Calculated properties

When a Hf atom (in Cl3Hf; bonded to 3 Cl, and to 3 N of the surface) of the adsorbed product of the step HfCl4 → HfCl3* + Cl* on clean (0001) surface of β-Si3N4 (θ = 0.67 nm⁻²) is calculated with r2SCAN ΔSCF on r2SCAN+rVV10 geometries (remark: not checked against measurements; the surface is metastable, as it has a lower form; the product may have lower forms; less sure for a transition metal in a compound), the initial-state part of the Hf 4f7/2 shift (relative to Hf bonded to 4 Cl in gaseous HfCl4) is 0.23 eV.

When a Hf atom (in C9H24HfN3; bonded to 3 N, and to Si of the surface) of the adsorbed product of the step Hf(NEtMe)4 → Hf(NEtMe)3* + NEtMe* on p(2×2) asymmetric-dimer reconstruction of clean Si(100) (θ = 0.85 nm⁻²) is calculated with r2SCAN ΔSCF on r2SCAN+rVV10 geometries (remark: not checked against measurements; the product may have lower forms; less sure for a transition metal in a compound), the initial-state part of the Hf 4f7/2 shift (relative to Hf bonded to 4 N in gaseous Hf(NEtMe)4) is 2.65 eV.

When a Hf atom (in Cl3Hf; bonded to 3 Cl, and to 3 O of the surface) of the adsorbed product of the step O-H* + HfCl4 → O-HfCl3* + HCl on hydroxylated hexagonal La2O3(0001), with 10.0 OH per nm² (coverage 0.83 per nm²) is calculated with r2SCAN ΔSCF on r2SCAN+rVV10 geometries (remark: not checked against measurements; one of several forms of this termination; the surface is metastable, as it has a lower form; the product may have lower forms; less sure for a transition metal in a compound), the initial-state part of the Hf 4f7/2 shift (relative to Hf bonded to 4 Cl in gaseous HfCl4) is -2.91 eV.

When a Hf atom (in C6H18HfN3; bonded to 3 N, and to Ge of the surface) of the adsorbed product of the step Ge-H* + Hf(NMe2)4 → Ge-Hf(NMe2)3* + HNMe2 on 2×1-reconstructed Ge(100) slab with both atoms of every dimer singly H-terminated (θ = 0.78 nm⁻²) is calculated with r2SCAN ΔSCF on r2SCAN+rVV10 geometries (remark: not checked against measurements; the product may have lower forms; less sure for a transition metal in a compound), the initial-state part of the Hf 4f7/2 shift (relative to Hf bonded to 4 N in gaseous Hf(NMe2)4) is 1.33 eV.

When a surface Hf atom (bonded to 6 O, and to N of the adsorbate; 1.7 Å below the adsorbate-free surface's top heavy atom; one of 2 alike) beside the adsorbed product of the step O-Hf(NEtMe)3* → O-Hf(NEtMe)(NMeCHMe)* + HNEtMe (earlier: Hf(NEtMe)4 binds at O-H and loses NEtMe as HNEtMe) on hydroxylated monoclinic HfO2(-111), with 2.3 terminal OH and 2.3 bridging OH per nm² (coverage 0.76 per nm²) is calculated with r2SCAN ΔSCF on r2SCAN+rVV10 geometries (remark: its lab check passed, but had no case like this; the product may have lower forms; less sure for a transition metal in a compound), the initial-state part of the Hf 4f7/2 shift (relative to the substrate's own line) is -0.06 eV.